Simulation summary

Within HSE06, BaCaBiSbO₆ (No. 146) (remark: doubtful: it includes the strain energy of another functional's geometry) is found to have an enthalpy of mixing ΔH_mix from the R3̄ end members Ca₂BiSbO₆ and Ba₂BiSbO₆ of 23.49 meV per atom.